DFT results

## MoF6* → MoF5* + F* step on Si-terminated t-MoSi2(112) at a CH3 precoverage of 6.5 nm⁻², 1.24 nm² surface supercell
harmonic transition-state theory on optB88-vdW//rev-vdW-DF2 results
remark: the same calculation in rev-vdW-DF2 missed its lab check on clean surfaces' barriers; the layer has a lower arrangement that the search missed; the saddle has no imaginary mode on a rigid slab; the surface itself rearranges; the layer rearranges into a higher form than its reference, and a lower one may exist; may include a further rebuilding of the surface; any barrier to entering the layer is left out; the saddle is mainly another motion than the bond's breaking; may be too fast, as any rise to the separated fragments isn't counted
log10 of the reaction probability per collision from the gas (300 °C, if the layer doesn't block it): 0.0

## bare Cu(110), ordered monolayer of the thiol C6H6S (R-SH → RS* + ½ H2, R = phenyl), 3.72 molecules per nm², 1 per cell
optB88-vdW on rev-vdW-DF2 geometries results
remark: this kind of calculation missed its lab check; without the metal adatoms that real thiolates bind; such changes were mostly too negative; noisy by about 0.05 eV; a thicker slab binds a little more weakly
change in work function on coating: -0.58 eV